DFT results

monoclinic PmS<sub>2</sub> [No. 14] was studied in r2SCAN (remark: 4f moments left out), where its total magnetic moment per atom equals 0.00 Bohr magnetons per atom.
rhombohedral Eu<sub>2</sub>ISb [No. 166] was studied in r2SCAN, where its atomic volume equals 37.4 Å3/atom.
trigonal Mn<sub>7</sub>Ti<sub>5</sub> [No. 164] was studied in r2SCAN, where its second-highest principal plasma energy divided by the highest equals 1, its solar absorptance α<sub>s</sub> (flat surface) equals 41 %, its T<sub>vis</sub> (daylight, 10 nm thick film) equals 20 %, its plasmonic quality factor −ε<sub>1</sub>/ε<sub>2</sub> at 633 nm equals 0.03, its R at 633 nm equals 58 % and its variation of reflectance R with polarisation at 633 nm equals 4 points.
rhombohedral NaO<sub>3</sub>Ta [No. 167] was studied in B3LYP, where its high-frequency relative permittivity equals 4.42, its min. optical phonon freq. (Γ point) equals -90 1/cm and its highest zone-centre vibrational frequency including the LO shift equals 947 1/cm.
Within r2SCAN, CuIn2AsS2 [I-4m2] is found to have a mass density of 5.08 g/cm3, a formation energy ΔE<sub>cp</sub> relative to the most competing phases of 34 meV atom⁻¹, a cohesive energy E<sub>c</sub> of 3.43 eV atom⁻¹ and a total DOS at the Fermi energy of 0.00 per eV per atom.
Zn2Sn2SbP3 [C2] was studied in HSE06, where its calculated smallest direct gap equals 1.06 eV.
the (011) orthorhombic HfN<sub>2</sub>Ti<sub>2</sub> surface [No. 71] was studied in r2SCAN, where its surface energy γ equals 2.32 J m⁻².
trigonal Mo<sub>2</sub>Se<sub>3</sub>Te [No. 156] was studied in r2SCAN+rVV10, where its atomic volume equals 21.8 Å3/atom.